Q: What does r²SCAN-D4//ωB97X-D3(BJ) give for the unimolecular decomposition of MoClBr4(g) to MoBr4(g) and Cl(g) (remark: not checked against measurements)?
A: The bond dissociation energy at 0 K is 2.00 eV.

Task: estimate the r²SCAN-D4//ωB97X-D3(BJ) result for the gas-phase dissociation CoOCl2 → CoOCl + Cl (remark: not checked against measurements; the double hybrid and the other functionals disagree).
Answer: bond dissociation energy at 0 K 2.43 eV

Q: What does PBE0-D3(BJ)//ωB97X-D3(BJ) give for the gas-phase dissociation Mo(iPrCp)H → MoH + iPrCp (remark: not checked against measurements; a ground state's spin is unsure)?
A: The bond dissociation energy at 0 K is 2.94 eV.

Task: estimate the CCSD(T)//ωB97X-D3(BJ) result for the unimolecular decomposition of ReF4(g) to ReF3(g) and F(g) (remark: not checked against measurements).
Answer: bond dissociation energy at 0 K 4.61 eV

Task: estimate the CCSD(T)//ωB97X-D3(BJ) result for the gas-phase dissociation TiCl3(SMe) → TiCl2(SMe) + Cl (remark: not checked against measurements; some of this molecule's thresholds have a large triples correction).
Answer: bond dissociation energy at 0 K 4.20 eV

Q: What does r²SCAN-D4//ωB97X-D3(BJ) give for the gas-phase dissociation V(OMe)3 → V(OMe)2 + OCH3 (remark: not checked against measurements)?
A: The bond dissociation energy at 0 K is 3.42 eV.

Q: What does PBE0-D3(BJ)//ωB97X-D3(BJ) give for the gas-phase dissociation Co(C2Me2)(CO)(NO) → Co(CO)(NO) + MeC≡CMe (C2Me2: 2-butyne) (remark: not checked against measurements)?
A: The bond dissociation energy at 0 K is 1.72 eV.

Q: What does ωB97M-V//ωB97X-D3(BJ) give for the gas-phase dissociation ZnCpCl → ZnCp + Cl (remark: not checked against measurements)?
A: The bond dissociation energy at 0 K is 4.40 eV.

Task: estimate the ωB97M-V//ωB97X-D3(BJ) result for the gas-phase dissociation RhCp(CO)(PMe3) → RhCp(PMe3) + CO (remark: not checked against measurements; far from the other functionals; a ground state's spin is unsure).
Answer: bond dissociation energy at 0 K 2.34 eV

Task: estimate the CCSD(T)//ωB97X-D3(BJ) result for the gas-phase dissociation [LiF]2 → LiF + LiF (remark: not checked against measurements).
Answer: bond dissociation energy at 0 K 2.61 eV

Task: estimate the PBE0-D3(BJ)//ωB97X-D3(BJ) result for the gas-phase dissociation InCl3(NH3) → InCl3 + NH3 (remark: not checked against measurements).
Answer: bond dissociation energy at 0 K 1.22 eV

Task: estimate the r²SCAN-D4//ωB97X-D3(BJ) result for the gas-phase dissociation GePhCl3 → GePhCl2 + Cl (remark: not checked against measurements).
Answer: bond dissociation energy at 0 K 3.88 eV

Task: estimate the B2GP-PLYP-D3(BJ)//ωB97X-D3(BJ) result for the gas-phase dissociation MoCl(NMe2) → Mo(NMe2) + Cl (remark: not checked against measurements).
Answer: bond dissociation energy at 0 K 4.66 eV

Task: estimate the B2GP-PLYP-D3(BJ)//ωB97X-D3(BJ) result for the gas-phase atomization of WI to W + I (remark: not checked against measurements; includes a large, rough spin-orbit shift; a ground state's spin is unsure).
Answer: bond dissociation energy at 0 K 3.11 eV

Task: estimate the PBE0-D3(BJ)//ωB97X-D3(BJ) result for the gas-phase dissociation SbMe2(iPr) → SbMe(iPr) + CH3 (remark: not checked against measurements).
Answer: bond dissociation energy at 0 K 2.48 eV

Q: What does r²SCAN-D4//ωB97X-D3(BJ) give for the gas-phase dissociation TaCl4(acac) → TaCl3(acac) + Cl (acac: acetylacetonato) (remark: not checked against measurements)?
A: The bond dissociation energy at 0 K is 3.66 eV.

Q: What does PBE0-D3(BJ)//ωB97X-D3(BJ) give for the gas-phase dissociation SiH(NEt2)2 → Si(NEt2)2 + H (remark: not checked against measurements)?
A: The bond dissociation energy at 0 K is 1.97 eV.

Q: What does r²SCAN-D4//ωB97X-D3(BJ) give for the gas-phase dissociation Ru(NMe2) → Ru + NMe2 (remark: not checked against measurements; an atom's spin-orbit lowering may be too small)?
A: The bond dissociation energy at 0 K is 2.30 eV.

Task: estimate the PBE0-D3(BJ)//ωB97X-D3(BJ) result for the gas-phase dissociation n-C5H12 → CH3CH2CH2CH2CH2 + H (parent molecule: pentane) (remark: not checked against measurements).
Answer: bond dissociation energy at 0 K 4.15 eV

Task: estimate the CCSD(T)//ωB97X-D3(BJ) result for the unimolecular decomposition of VCl4(g) to VCl3(g) and Cl(g) (remark: not checked against measurements; some of this molecule's thresholds have a large triples correction).
Answer: bond dissociation energy at 0 K 3.19 eV

Task: estimate the r²SCAN-D4//ωB97X-D3(BJ) result for the gas-phase dissociation Zr(NMe2)2(OH)2 → Zr(NMe2)2(OH) + OH (remark: not checked against measurements).
Answer: bond dissociation energy at 0 K 5.24 eV

Task: estimate the PBE0-D3(BJ)//ωB97X-D3(BJ) result for the unimolecular decomposition of ReF5(g) to ReF4(g) and F(g) (remark: not checked against measurements).
Answer: bond dissociation energy at 0 K 3.98 eV

Task: estimate the PBE0-D3(BJ)//ωB97X-D3(BJ) result for the gas-phase dissociation MoSF2 → MoSF + F (remark: not checked against measurements).
Answer: bond dissociation energy at 0 K 5.21 eV

Q: What does r²SCAN-D4//ωB97X-D3(BJ) give for the InF3 + InF3 fragmentation channel of gas-phase (InF3)2 (remark: not checked against measurements)?
A: The bond dissociation energy at 0 K is 2.12 eV.